Relaxed structures from a DFT study of these cases:
- N on Si's site with added H near the interface of HfO2 on Si(001)
- N on Si's site near the interface of HfO2 on Si(001)

They can include metastable forms and reference structures, such as a clean host or a free molecule. Learned potentials proposed many of the starting structures, and made any amorphous part.

A periodic cell (H5Hf39NO90Si103, charge -1, net moment 1 μB), relaxed in r2SCAN:
238
Lattice="10.8885 0 0 0 10.8885 0 -0.3885 -0.5417 31.6355" pbc="T T T"
O 1.293 9.328 0.152
O 1.154 4.125 0.283
Si 7.616 8.38 0.391
Si 0.141 10.479 0.381
Si 5.339 10.708 0.417
Si 2.388 3.073 0.539
Si 10.847 5.187 0.646
Si 7.415 3.18 0.733
Si 5.805 4.979 0.714
Si 2.366 8.212 0.687
Si 1.209 1.31 1.67
Si 9.3 9.486 1.685
Si 6.5 1.339 1.836
Si 9.269 4.034 1.919
Si 3.945 4.119 1.922
Si 6.661 6.797 1.899
Si 3.895 9.507 1.871
Si 1.109 6.745 1.97
Si 7.976 -0.019 3.103
Si 10.687 2.601 3.133
Si 2.514 0.015 3.175
Si 5.239 8.125 3.225
Si 10.59 8.154 3.195
Si 5.181 2.665 3.274
Si 2.55 5.441 3.275
Si 8.011 5.47 3.297
Si 9.309 1.307 4.535
Si 1.144 4.015 4.523
Si 1.112 9.524 4.519
Si 6.62 9.521 4.52
Si 3.835 1.328 4.62
Si 6.581 4.066 4.576
Si 3.865 6.81 4.626
Si 9.337 6.811 4.651
Si 5.244 -0.034 5.913
Si 10.646 -0.036 5.922
Si 2.474 2.697 5.948
Si 7.953 2.686 5.905
Si 10.708 5.399 5.922
Si 2.466 8.169 5.924
Si 7.934 8.174 5.941
Si 5.216 5.418 5.957
Si 1.112 1.332 7.283
Si 6.587 1.331 7.295
Si 3.833 4.062 7.317
Si 9.313 4.053 7.26
Si 1.143 6.773 7.309
Si 6.573 6.81 7.288
Si 3.85 9.519 7.265
Si 9.291 9.509 7.317
Si 2.478 -0.03 8.628
Si 10.662 2.705 8.636
Si 7.951 5.432 8.598
Si 5.188 8.161 8.635
Si 7.939 -0.019 8.691
Si 5.193 2.676 8.652
Si 2.491 5.429 8.703
Si 10.641 8.125 8.662
Si 6.57 4.092 9.935
Si 3.8 1.316 10.022
Si 9.336 1.356 10.019
Si 1.107 4.041 10.047
Si 3.854 6.828 10.035
Si 9.282 6.753 10.023
Si 1.134 9.491 10
Si 6.526 9.508 10.028
Si 7.944 2.768 11.278
Si 5.226 5.427 11.326
Si 5.133 -0.039 11.404
Si 10.711 -0.02 11.376
Si 2.45 2.661 11.418
Si 10.644 5.409 11.416
Si 7.859 8.084 11.352
Si 2.466 8.162 11.412
Si 6.516 1.469 12.566
Si 9.262 9.481 12.589
Si 3.846 4.087 12.662
Si 9.228 4.073 12.76
Si 1.156 6.749 12.778
Si 6.529 6.723 12.789
Si 1.15 1.29 12.878
Si 3.792 9.489 12.856
Si 7.84 0.023 13.76
Si 5.329 2.907 13.963
Si 10.573 8.129 13.98
Si 10.556 2.681 14.095
Si 2.566 5.356 14.142
Si 7.896 5.403 14.206
Si 5.089 7.995 14.152
Si 2.522 -0.048 14.378
Si 6.408 9.669 15.073
Si 9.039 1.296 15.287
Si 1.213 3.868 15.398
Si 9.323 6.791 15.457
Si 1.003 9.376 15.454
N 3.458 0.799 15.631
Si 6.472 4.132 15.626
Si 3.842 6.642 15.759
H 4.023 3.126 16.311
Si 4.94 0.116 16.408
Si 2.82 2.298 16.393
Si 7.911 8.481 16.403
Si 10.215 -0.265 16.525
Si 7.331 2.244 16.66
Si 0.277 5.731 16.654
Si 1.861 7.545 16.672
O 5.984 1.294 16.926
O 9.026 9.559 17.171
O 6.709 7.966 17.321
Si 5.134 5.208 17.386
O 4.454 10.153 17.704
O 2.319 1.986 17.925
O 10.552 0.405 17.989
H 7.922 2.554 17.982
H 1.967 7.901 18.109
O 4.184 4.208 18.231
O -0.035 5.318 18.18
O 6.057 5.863 18.607
Hf 6.05 7.964 19.203
Hf 9.264 10.207 19.306
Hf 1.055 1.373 19.361
O 7.844 8.864 19.449
O 1.681 10.274 19.509
O 3.961 7.901 19.557
Hf 3.701 10.043 19.597
O 10.611 2.798 19.728
O 8.087 0.856 19.852
O 8.675 6.145 19.897
O 4.343 1.12 19.961
Hf 4.025 3.28 20.05
Hf 10.182 4.816 19.963
O 6.07 3.024 20.11
O 10.228 8.724 20.255
O 2.532 4.607 20.513
Hf 6.93 4.97 20.499
O 5.572 9.762 20.451
O 8.576 3.752 20.651
O 10.524 0.358 20.756
Hf 6.263 0.978 20.751
O 6.632 7.142 20.923
O 2.121 2.023 20.963
O 4.891 5.104 21.047
Hf 3.365 6.621 21.12
Hf 8.547 7.842 21.223
Hf 9.28 1.981 21.357
Hf 0.909 9.566 21.445
O 0.4 5.246 21.55
O 1.563 7.629 21.581
O 2.957 10.115 21.589
O 7.71 9.824 21.883
O 7.389 1.929 22.186
O 4.074 2.911 22.239
Hf 1.753 3.783 22.26
O 4.44 7.728 22.29
O -0.159 2.791 22.532
O 6.959 4.881 22.54
O 9.192 6.271 22.462
O 5.324 0.44 22.6
Hf 3.303 0.896 22.645
Hf 5.803 9.071 22.715
O 10.173 8.656 22.777
O 3.1 5.461 22.934
Hf 0.219 6.722 23.003
Hf 5.052 4.499 23.205
O 1.025 -0.35 23.305
O 7.502 7.947 23.337
O 9.264 0.764 23.407
O 2.088 2.192 23.633
Hf 8.685 9.74 23.725
Hf 7.882 5.98 24.038
Hf 0.263 1.451 24.073
Hf 6.869 1.483 24.091
O 0.932 5.015 24.069
O 1.679 7.707 24.344
O 3.356 -0.263 24.427
O 6.015 3.223 24.428
O 6.745 10.357 24.405
O 5.762 5.979 24.515
O 5.055 8.577 24.715
Hf 2.68 5.987 24.945
O 10.001 6.638 24.859
O 3.697 4.215 25.072
O 8.609 4.393 25.23
Hf 1.707 9.581 25.213
O 0.305 2.842 25.526
O 5.196 1.305 25.579
O 8.905 9.589 25.714
O 0.803 0.401 25.801
O 8.056 1.5 25.777
Hf -0.305 4.787 25.769
Hf 4.826 10.255 25.842
O 7.709 6.984 25.893
Hf 5.734 7.247 26.085
Hf 4.453 2.977 26.365
O 3.72 6.836 26.485
O 1.478 5.644 26.555
Hf 9.47 7.749 26.576
O 0.396 8.713 26.719
O 3.108 9.489 26.751
Hf 7.862 3.273 26.86
O 5.992 4.161 26.906
O 6.273 9.186 27.039
Hf 8.059 -0.157 27.313
Hf 0.542 1.815 27.347
O 2.58 2.675 27.329
O 9.841 3.368 27.363
O 9.969 5.978 27.526
O 9.875 0.483 27.85
O 4.551 0.316 27.921
O 7.153 1.681 28.029
Hf 2.398 6.66 28.116
O 6.159 6.713 28.112
O 8.953 8.884 28.221
O 1.487 0.213 28.553
O 7.88 4.308 28.747
O 3.739 5.274 28.659
Hf -0.02 9.711 28.677
O 4.787 2.936 28.799
Hf 3.169 9.926 28.766
Hf 5.911 4.872 28.883
Hf 10.169 4.613 29.022
O 1.688 8.454 28.989
O 0.604 2.965 29.085
Hf 2.58 3.604 29.141
O 6.979 -0.471 29.196
O 1.274 5.356 29.198
O 4.405 8.419 29.226
Hf 6.385 8.461 29.163
Hf 5.682 1.145 29.269
O 7.483 7.351 30.506
O 10.222 10.253 30.497
O 4.434 -0.044 30.626
O 2.79 2.44 30.759
O 5.372 4.878 30.796
H 7.251 2.3 30.891
O 9.785 5.128 30.901
H 2.638 6.985 31.177
O 6.07 9.014 31.594

A periodic cell (H5Hf39NO90Si103), relaxed in r2SCAN:
238
Lattice="10.8885 0 0 0 10.8885 0 -0.3885 -0.5417 31.6355" pbc="T T T"
O 1.251 9.3 0.157
O 1.125 4.1 0.285
Si 7.595 8.363 0.41
Si 0.118 10.471 0.382
Si 5.31 10.685 0.412
Si 2.366 3.058 0.544
Si 10.825 5.171 0.643
Si 5.775 4.962 0.733
Si 2.328 8.191 0.695
Si 7.377 3.159 0.752
Si 1.182 1.297 1.676
Si 9.271 9.481 1.692
Si 6.456 1.317 1.845
Si 9.237 4.023 1.916
Si 3.908 4.104 1.938
Si 6.626 6.783 1.911
Si 3.859 9.492 1.871
Si 1.072 6.727 1.981
Si 7.935 -0.036 3.111
Si 10.651 2.587 3.132
Si 2.478 -0.003 3.18
Si 5.199 8.11 3.229
Si 10.551 8.138 3.203
Si 5.134 2.639 3.288
Si 2.509 5.424 3.287
Si 7.975 5.451 3.303
Si 9.267 1.298 4.535
Si 1.096 4 4.532
Si 1.074 9.511 4.524
Si 6.576 9.505 4.529
Si 3.783 1.304 4.643
Si 6.539 4.047 4.577
Si 3.824 6.797 4.631
Si 9.293 6.797 4.661
Si 5.197 -0.062 5.931
Si 10.601 -0.049 5.92
Si 7.908 2.671 5.909
Si 10.66 5.382 5.933
Si 2.423 8.155 5.928
Si 2.414 2.68 5.962
Si 5.171 5.398 5.957
Si 7.884 8.156 5.952
Si 1.041 1.322 7.302
Si 6.539 1.319 7.296
Si 3.781 4.049 7.316
Si 9.256 4.04 7.271
Si 1.097 6.764 7.31
Si 6.522 6.784 7.296
Si 3.806 9.483 7.289
Si 9.246 9.5 7.315
Si 2.428 -0.04 8.62
Si 5.144 2.667 8.649
Si 7.897 5.415 8.615
Si 7.887 -0.035 8.688
Si 10.576 2.689 8.668
Si 2.437 5.416 8.702
Si 5.136 8.106 8.667
Si 10.592 8.116 8.658
Si 3.752 1.305 10.008
Si 1.038 4.05 10.038
Si 6.505 4.08 9.951
Si 9.233 6.749 10.023
Si 1.085 9.488 9.988
Si 6.493 9.475 10.016
Si 9.227 1.348 10.063
Si 3.799 6.764 10.086
Si 7.813 2.758 11.347
Si 5.091 -0.074 11.361
Si 10.649 -0.032 11.362
Si 2.392 2.67 11.378
Si 5.173 5.355 11.406
Si 10.584 5.414 11.424
Si 7.821 8.071 11.364
Si 2.406 8.155 11.402
Si 6.374 1.41 12.635
Si 9.236 9.468 12.597
Si 1.078 1.33 12.815
Si 3.759 3.993 12.751
Si 9.149 4.085 12.758
Si 6.476 6.726 12.803
Si 1.101 6.768 12.778
Si 3.769 9.476 12.814
Si 7.825 0.03 13.745
Si 10.579 8.177 14.022
Si 10.504 2.709 14.072
Si 2.523 5.402 14.135
Si 2.574 0.088 14.231
Si 4.971 2.569 14.204
Si 7.809 5.386 14.217
Si 5.05 8.015 14.169
Si 6.412 9.678 15.06
N 3.764 1.252 15.247
Si 9.033 1.305 15.268
Si 1.101 3.976 15.357
Si 9.264 6.808 15.484
Si 1.087 9.485 15.468
Si 6.355 4.042 15.624
Si 3.827 6.643 15.774
Si 5.005 0.23 16.336
Si 2.754 2.522 16.311
H 3.894 3.445 16.262
Si 7.895 8.52 16.424
Si 10.231 -0.226 16.514
Si 7.396 2.278 16.684
Si 0.236 5.814 16.677
Si 1.865 7.601 16.672
O 6.068 1.299 16.985
O 9.057 9.573 17.148
O 6.657 8.071 17.332
Si 5.139 5.189 17.418
O 4.145 10.372 17.459
O 2.283 1.931 17.737
O 10.545 0.448 17.971
H 8.013 2.618 17.986
H 1.978 7.942 18.111
O 0.003 5.371 18.203
O 4.19 4.192 18.265
O 6.095 5.856 18.591
Hf 6.107 7.97 19.243
Hf 1.092 1.404 19.317
Hf 9.324 10.201 19.302
O 7.948 8.808 19.444
O 1.693 10.305 19.443
O 4.006 7.94 19.533
Hf 3.733 10.095 19.474
O 10.643 2.816 19.687
O 8.143 0.838 19.857
O 4.37 1.16 19.891
O 8.704 6.134 19.908
Hf 10.218 4.82 19.98
O 6.13 3.03 20.104
Hf 4.081 3.295 20.108
O 5.68 9.868 20.094
O 10.286 8.731 20.282
O 2.59 4.654 20.536
Hf 6.981 4.964 20.522
O 10.59 0.382 20.724
Hf 6.288 0.963 20.708
O 8.625 3.747 20.686
O 2.178 2.088 20.898
O 6.679 7.138 20.958
O 4.948 5.114 21.075
Hf 3.413 6.651 21.124
Hf 8.586 7.849 21.242
Hf 9.314 1.967 21.362
Hf 0.983 9.587 21.405
O 3.029 10.131 21.472
O 0.44 5.267 21.555
O 1.62 7.644 21.585
O 7.688 9.793 21.907
O 7.419 1.886 22.193
O 4.169 2.871 22.258
Hf 1.789 3.809 22.259
O 4.475 7.797 22.277
O 5.349 0.348 22.532
O -0.107 2.801 22.507
O 9.239 6.291 22.473
Hf 3.327 0.844 22.648
O 7.012 4.864 22.562
O 10.238 8.697 22.811
O 3.166 5.484 22.944
Hf 5.841 9.053 22.869
Hf 0.267 6.743 23.014
O 1.173 -0.288 23.227
Hf 5.098 4.494 23.225
O 9.356 0.743 23.366
O 7.562 7.948 23.4
O 2.148 2.212 23.604
Hf 8.733 9.749 23.731
Hf 0.33 1.465 24.047
Hf 6.872 1.489 24.098
O 0.984 5.026 24.066
Hf 7.932 5.972 24.055
O 1.73 7.712 24.346
O 3.438 -0.317 24.406
O 6.075 3.238 24.477
O 5.811 5.981 24.523
O 6.756 10.369 24.458
O 5.105 8.545 24.77
O 10.051 6.637 24.865
Hf 2.728 5.991 24.959
O 3.739 4.216 25.074
O 8.663 4.388 25.229
Hf 1.76 9.573 25.222
O 0.364 2.843 25.515
O 5.18 1.307 25.561
O 8.091 1.499 25.746
O 8.93 9.574 25.714
O 0.839 0.392 25.763
Hf -0.253 4.783 25.773
O 7.76 6.947 25.929
Hf 4.872 10.251 25.887
Hf 5.791 7.205 26.135
Hf 4.485 2.983 26.378
O 3.764 6.83 26.504
O 1.523 5.646 26.565
Hf 9.52 7.738 26.585
O 0.438 8.719 26.713
Hf 7.894 3.265 26.843
O 3.136 9.494 26.754
O 6.026 4.168 26.925
O 6.31 9.156 27.066
Hf 8.1 -0.182 27.317
Hf 0.577 1.807 27.334
O 2.619 2.665 27.331
O 9.876 3.356 27.348
O 10.014 5.965 27.532
O 9.911 0.477 27.832
O 4.598 0.287 27.926
O 7.174 1.653 27.999
Hf 2.451 6.652 28.141
O 6.201 6.691 28.151
O 9.001 8.881 28.222
O 1.52 0.21 28.542
O 3.78 5.247 28.658
Hf 0.012 9.709 28.687
O 4.826 2.911 28.813
O 7.919 4.273 28.75
Hf 3.193 9.924 28.787
Hf 5.954 4.845 28.911
Hf 10.201 4.594 29.02
O 1.709 8.454 28.999
O 0.634 2.95 29.072
Hf 2.61 3.589 29.149
O 7.016 -0.49 29.213
O 1.315 5.339 29.208
O 4.399 8.374 29.206
Hf 6.385 8.448 29.192
Hf 5.729 1.127 29.274
O 7.481 7.334 30.529
O 10.231 10.267 30.495
O 4.425 -0.079 30.605
O 2.789 2.429 30.776
O 5.367 4.855 30.812
H 7.204 2.279 30.905
O 9.789 5.121 30.89
H 2.604 6.961 31.19
O 6.043 8.99 31.592

A periodic cell (H5Hf39NO90Si103, charge -2), relaxed in r2SCAN:
238
Lattice="10.8885 0 0 0 10.8885 0 -0.3885 -0.5417 31.6355" pbc="T T T"
O 1.332 9.345 0.147
O 1.181 4.141 0.276
Si 7.639 8.389 0.381
Si 0.163 10.478 0.382
Si 5.373 10.727 0.427
Si 2.403 3.075 0.539
Si 10.865 5.192 0.646
Si 7.448 3.185 0.73
Si 5.831 4.98 0.71
Si 2.399 8.223 0.683
Si 1.232 1.313 1.672
Si 9.329 9.482 1.686
Si 6.543 1.347 1.845
Si 9.299 4.034 1.926
Si 3.973 4.116 1.915
Si 6.691 6.8 1.893
Si 3.93 9.513 1.872
Si 1.14 6.751 1.961
Si 8.014 -0.017 3.109
Si 10.719 2.603 3.142
Si 2.549 0.02 3.176
Si 5.275 8.129 3.227
Si 10.627 8.156 3.196
Si 5.217 2.671 3.273
Si 2.582 5.445 3.269
Si 8.042 5.476 3.299
Si 9.348 1.305 4.546
Si 1.185 4.017 4.528
Si 1.15 9.526 4.521
Si 6.659 9.522 4.526
Si 3.877 1.332 4.621
Si 6.617 4.069 4.58
Si 3.902 6.809 4.626
Si 9.377 6.812 4.654
Si 5.286 -0.029 5.917
Si 10.691 -0.037 5.93
Si 7.99 2.687 5.911
Si 10.749 5.401 5.927
Si 2.505 8.171 5.927
Si 7.978 8.175 5.947
Si 2.521 2.7 5.953
Si 5.253 5.419 5.963
Si 1.163 1.329 7.286
Si 6.633 1.329 7.309
Si 9.357 4.05 7.263
Si 3.878 4.062 7.331
Si 1.188 6.772 7.317
Si 6.616 6.808 7.291
Si 3.892 9.524 7.265
Si 9.339 9.507 7.327
Si 2.527 -0.029 8.637
Si 10.714 2.701 8.634
Si 7.995 5.427 8.602
Si 5.233 8.167 8.63
Si 7.994 -0.021 8.705
Si 5.239 2.673 8.668
Si 2.535 5.432 8.716
Si 10.69 8.123 8.674
Si 6.628 4.085 9.948
Si 3.845 1.312 10.041
Si 9.406 1.352 10.03
Si 9.328 6.745 10.03
Si 3.909 6.837 10.036
Si 1.186 9.487 10.016
Si 6.57 9.505 10.032
Si 1.154 4.03 10.053
Si 8.002 2.743 11.284
Si 5.265 5.422 11.32
Si -0.107 -0.019 11.405
Si 5.201 -0.031 11.417
Si 2.506 2.672 11.439
Si 10.685 5.393 11.424
Si 7.903 8.077 11.357
Si 2.527 8.165 11.428
Si 6.536 1.517 12.579
Si 9.301 9.483 12.59
Si 3.956 4.053 12.667
Si 9.277 4.05 12.777
Si 1.214 6.727 12.772
Si 6.58 6.696 12.789
Si 1.242 1.283 12.924
Si 3.858 9.501 12.874
Si 7.86 0.033 13.743
Si 10.61 8.1 13.958
Si 5.158 2.675 14.053
Si 10.616 2.659 14.123
Si 2.627 5.311 14.122
Si 5.142 7.98 14.143
Si 7.901 5.342 14.225
Si 2.595 -0.085 14.456
Si 6.47 9.642 15.076
Si 9.06 1.283 15.29
Si 1.31 3.813 15.426
Si 9.378 6.737 15.419
Si 1.018 9.343 15.442
Si 6.411 4.048 15.562
Si 3.866 6.636 15.731
N 3.436 0.589 15.885
H 4.132 2.954 16.441
Si 7.988 8.428 16.371
Si 10.24 -0.283 16.517
Si 5.029 0 16.512
Si 2.893 2.195 16.479
Si 0.325 5.691 16.642
Si 7.332 2.225 16.664
Si 1.885 7.52 16.66
O 6.05 1.206 17.025
O 9.066 9.526 17.174
Si 5.127 5.194 17.34
O 6.818 7.854 17.291
O 4.711 9.958 17.839
O 10.552 0.408 17.986
O 2.349 2.009 18.033
H 7.956 2.579 17.963
H 1.994 7.884 18.095
O 4.14 4.243 18.215
O -0.045 5.318 18.172
O 6.008 5.875 18.588
Hf 5.994 8.013 19.095
Hf 9.225 10.226 19.283
Hf 1.014 1.374 19.378
O 7.761 8.937 19.428
O 1.653 10.27 19.525
O 3.915 7.904 19.576
Hf 3.669 10.038 19.64
O 10.583 2.815 19.739
O 8.054 0.881 19.847
Hf 10.142 4.84 19.942
O 8.638 6.176 19.881
O 4.304 1.116 19.95
Hf 3.967 3.284 20
O 6.012 3.037 20.094
O 10.162 8.742 20.249
O 2.476 4.596 20.502
Hf 6.87 5.002 20.451
O 5.504 9.768 20.545
O 8.524 3.777 20.612
Hf 6.227 0.994 20.743
O 10.478 0.368 20.758
O 6.564 7.182 20.845
O 2.069 1.999 20.995
O 4.837 5.113 21.023
Hf 3.332 6.624 21.108
Hf 8.468 7.858 21.19
Hf 9.237 2.01 21.332
Hf 0.859 9.573 21.446
O 0.351 5.255 21.543
O 1.514 7.639 21.573
O 2.922 10.116 21.616
O 7.662 9.856 21.882
O 7.353 1.961 22.167
O 4.019 2.931 22.222
Hf 1.709 3.788 22.252
O 4.4 7.708 22.304
O 9.142 6.301 22.446
O -0.209 2.801 22.535
O 6.908 4.931 22.503
O 5.288 0.496 22.612
Hf 3.261 0.927 22.643
Hf 5.743 9.089 22.683
O 10.13 8.675 22.776
O 3.053 5.457 22.927
Hf 0.169 6.736 22.987
Hf 5.014 4.509 23.18
O 0.976 -0.342 23.309
O 7.437 7.958 23.302
O 9.205 0.775 23.415
O 2.042 2.205 23.643
Hf 8.634 9.747 23.71
Hf 7.83 5.998 24.017
Hf 0.212 1.459 24.067
Hf 6.832 1.496 24.065
O 0.885 5.028 24.06
O 1.64 7.717 24.339
O 3.314 -0.24 24.43
O 6.002 3.243 24.387
O 6.687 10.367 24.407
O 5.713 5.987 24.51
O 4.996 8.588 24.716
O 9.956 6.651 24.847
Hf 2.638 5.99 24.928
O 3.66 4.219 25.072
O 8.563 4.41 25.214
Hf 1.673 9.594 25.201
O 0.254 2.85 25.521
O 5.155 1.337 25.571
O 8.864 9.604 25.704
O 0.763 0.41 25.799
O 8.01 1.51 25.773
Hf 10.535 4.798 25.755
Hf 4.802 10.277 25.825
O 7.661 7.008 25.872
Hf 5.684 7.261 26.072
Hf 4.399 2.986 26.378
O 1.431 5.642 26.54
O 3.672 6.833 26.482
Hf 9.424 7.764 26.561
O 0.356 8.719 26.713
O 3.081 9.494 26.742
Hf 7.813 3.286 26.841
O 5.948 4.175 26.891
O 6.241 9.208 27.031
Hf 8.017 -0.136 27.299
Hf 0.496 1.824 27.341
O 2.526 2.688 27.332
O 9.792 3.377 27.354
O 9.923 5.99 27.515
O 9.837 0.49 27.85
O 4.512 0.339 27.915
O 7.12 1.706 28.027
Hf 2.338 6.655 28.098
O 6.113 6.734 28.106
O 8.91 8.891 28.214
O 1.452 0.218 28.544
O 7.84 4.332 28.733
O 3.687 5.288 28.672
Hf -0.054 9.716 28.664
Hf 3.14 9.928 28.74
O 4.743 2.954 28.779
Hf 5.867 4.89 28.869
Hf 10.11 4.62 29.013
O 1.663 8.454 28.971
O 0.55 2.97 29.085
Hf 2.525 3.613 29.144
O 6.953 -0.445 29.181
O 1.218 5.36 29.186
Hf 6.383 8.481 29.158
Hf 5.644 1.164 29.265
O 4.408 8.474 29.253
O 7.491 7.364 30.491
O 10.222 10.237 30.499
O 4.462 0.001 30.655
O 2.778 2.436 30.742
O 5.377 4.878 30.791
H 7.278 2.305 30.888
O 9.775 5.117 30.907
H 2.665 7 31.167
O 6.099 9.032 31.591

A periodic cell (H5Hf39NO90Si103, charge +2), relaxed in r2SCAN:
238
Lattice="10.8885 0 0 0 10.8885 0 -0.3885 -0.5417 31.6355" pbc="T T T"
O 1.261 9.349 0.163
O 1.14 4.146 0.279
Si 7.595 8.389 0.402
Si 0.115 10.503 0.408
Si 5.31 10.709 0.428
Si 2.37 3.091 0.542
Si 7.387 3.191 0.743
Si 5.779 4.991 0.729
Si 10.832 5.204 0.651
Si 2.332 8.228 0.691
Si 1.191 1.333 1.679
Si 9.271 9.503 1.695
Si 6.467 1.35 1.841
Si 9.249 4.045 1.915
Si 3.919 4.135 1.931
Si 6.637 6.81 1.907
Si 3.865 9.515 1.88
Si 1.083 6.761 1.979
Si 7.945 -0.004 3.106
Si 10.666 2.617 3.133
Si 2.486 0.028 3.177
Si 5.215 8.137 3.227
Si 10.56 8.167 3.197
Si 5.145 2.677 3.28
Si 2.525 5.459 3.276
Si 7.99 5.481 3.294
Si 9.284 1.324 4.529
Si 1.121 4.033 4.52
Si 1.084 9.54 4.516
Si 6.593 9.535 4.522
Si 3.794 1.343 4.628
Si 6.557 4.078 4.57
Si 3.843 6.824 4.624
Si 9.31 6.824 4.652
Si 5.213 -0.018 5.902
Si 10.614 -0.023 5.914
Si 7.932 2.703 5.896
Si 5.192 5.43 5.949
Si 10.684 5.41 5.912
Si 2.442 8.185 5.911
Si 7.904 8.182 5.939
Si 2.43 2.713 5.958
Si 3.821 9.539 7.25
Si 6.561 1.349 7.273
Si 1.045 1.358 7.292
Si 3.822 4.067 7.309
Si 9.285 4.076 7.251
Si 1.123 6.785 7.286
Si 6.544 6.818 7.287
Si 9.265 9.52 7.307
Si 2.451 0.008 8.592
Si 7.933 5.447 8.596
Si 10.619 8.127 8.636
Si 5.162 8.184 8.618
Si 7.887 -0.02 8.664
Si 5.204 2.702 8.651
Si 10.57 2.713 8.663
Si 2.461 5.429 8.67
Si 1.105 9.526 9.94
Si 3.805 1.325 9.98
Si 9.18 1.381 10.047
Si 1.07 4.053 10.01
Si 6.594 4.101 9.964
Si 3.847 6.818 9.985
Si 9.259 6.774 10.014
Si 6.509 9.512 10.027
Si 10.597 -0.035 11.279
Si 2.473 2.699 11.335
Si 5.278 5.497 11.297
Si 2.425 8.158 11.307
Si 5.121 -0.023 11.39
Si 10.594 5.395 11.386
Si 7.856 8.109 11.366
Si 7.803 2.742 11.451
Si 3.82 4.219 12.549
Si 9.18 9.568 12.622
Si 1.085 1.311 12.669
Si 1.058 6.84 12.664
Si 6.239 1.494 12.799
Si 9.273 4.036 12.809
Si 6.563 6.754 12.832
Si 3.849 9.392 12.765
Si 7.795 0.125 13.86
Si 2.567 5.57 13.944
Si 10.498 8.136 13.946
Si 2.192 10.547 13.872
Si -0.129 2.687 14.115
Si 7.906 5.348 14.216
Si 5.161 8.057 14.235
Si 4.771 2.982 14.255
Si 1.695 3.836 15.19
Si 6.517 9.689 15.25
Si 9.228 1.317 15.279
N 3.264 2.753 15.337
Si 9.434 6.663 15.453
Si 1.044 9.306 15.463
Si 6.49 3.975 15.615
Si 3.884 6.585 15.683
Si 8.031 8.326 16.471
Si 10.27 10.565 16.538
Si 0.498 5.596 16.634
Si 1.97 7.495 16.659
Si 7.733 2.329 16.784
Si 5.476 0.229 16.922
Si 3.81 2.19 16.877
H 1.887 1.087 17.021
Si 5.111 4.983 17.249
O 9.135 9.467 17.195
O 6.785 1.112 17.422
O 6.911 7.615 17.369
O 2.351 1.653 17.662
O 4.226 3.544 17.806
H 8.422 3 17.916
O 10.624 0.381 17.982
O 4.967 9.99 17.994
O 0.075 5.223 18.136
H 2.062 7.941 18.07
O 5.666 5.659 18.617
Hf 5.998 7.982 19.121
Hf 9.26 10.217 19.305
O 7.759 8.971 19.412
Hf 1.02 1.352 19.499
O 1.721 10.257 19.549
O 3.943 7.907 19.587
O -0.236 2.827 19.709
Hf 3.729 10.02 19.741
O 8.673 6.14 19.835
O 8.173 0.902 19.914
O 4.435 1.106 19.893
Hf 10.199 4.846 19.946
O 6.137 3.016 20.129
Hf 4.128 3.223 20.336
O 10.172 8.764 20.307
O 2.623 4.6 20.475
Hf 6.954 4.94 20.542
O 5.551 9.71 20.628
O 8.637 3.783 20.727
O 10.591 0.4 20.766
Hf 6.337 0.866 20.814
O 6.608 7.094 20.773
O 2.208 2.054 20.936
O 4.935 5.061 21.162
Hf 3.404 6.619 21.171
Hf 8.468 7.864 21.203
Hf 9.276 2.001 21.427
O 0.436 5.29 21.512
Hf 0.926 9.566 21.506
O 1.599 7.65 21.595
O 3.007 10.103 21.653
O 7.696 9.909 21.883
O 7.386 1.918 22.233
O 4.145 2.865 22.325
Hf 1.74 3.839 22.282
O 4.496 7.687 22.342
O 9.209 6.352 22.418
O -0.127 2.829 22.53
O 7.008 4.907 22.571
O 5.305 0.446 22.657
Hf 3.27 0.845 22.817
O 10.247 8.74 22.842
Hf 5.774 9.118 22.805
O 3.096 5.446 22.954
Hf 0.226 6.763 23.015
O 1.144 -0.226 23.266
Hf 5.097 4.546 23.306
O 7.503 7.982 23.255
O 9.334 0.771 23.381
O 2.096 2.278 23.646
Hf 8.695 9.777 23.742
Hf 0.281 1.499 24.107
Hf 6.832 1.502 24.149
O 0.92 5.048 24.059
Hf 7.926 6.03 24.057
O 1.69 7.744 24.352
O 6.767 10.366 24.439
O 3.359 -0.247 24.522
O 6.062 3.269 24.494
O 5.81 6.027 24.535
O 9.998 6.674 24.848
O 5.041 8.619 24.777
Hf 2.674 6.015 24.982
O 3.733 4.265 25.118
O 8.616 4.44 25.241
Hf 1.7 9.577 25.311
O 5.171 1.335 25.606
O 0.331 2.883 25.552
O 8.942 9.635 25.721
O 0.788 0.42 25.803
O 8.072 1.526 25.772
Hf -0.302 4.819 25.793
O 7.722 7.075 25.864
Hf 4.822 10.283 25.952
Hf 5.746 7.276 26.13
Hf 4.455 3.013 26.439
O 3.724 6.87 26.496
O 1.475 5.692 26.569
Hf 9.48 7.787 26.603
O 0.415 8.724 26.752
O 3.093 9.511 26.815
Hf 7.859 3.306 26.87
O 6.001 4.215 26.932
O 6.281 9.211 27.075
Hf 8.073 -0.13 27.336
Hf 0.542 1.846 27.382
O 2.577 2.71 27.357
O 9.84 3.401 27.367
O 9.955 6.006 27.526
O 9.875 0.52 27.876
O 4.546 0.329 27.966
O 7.133 1.698 28.012
O 6.187 6.748 28.131
Hf 2.424 6.714 28.157
O 8.963 8.921 28.232
O 1.48 0.249 28.574
O 3.749 5.304 28.666
Hf -0.026 9.749 28.735
O 4.795 2.96 28.793
O 7.887 4.323 28.761
Hf 5.925 4.907 28.912
Hf 3.158 9.965 28.86
Hf 10.165 4.648 29.037
O 1.672 8.5 29.041
O 0.598 3.005 29.1
O 6.978 -0.442 29.221
Hf 2.574 3.648 29.168
O 1.276 5.401 29.201
O 4.367 8.399 29.206
Hf 6.358 8.491 29.206
Hf 5.696 1.176 29.301
O 7.464 7.359 30.516
O 10.196 10.302 30.527
O 4.4 -0.057 30.625
O 2.787 2.46 30.766
O 5.347 4.888 30.81
H 7.207 2.309 30.894
O 9.775 5.162 30.909
H 2.608 7.005 31.181
O 6.038 9.017 31.584
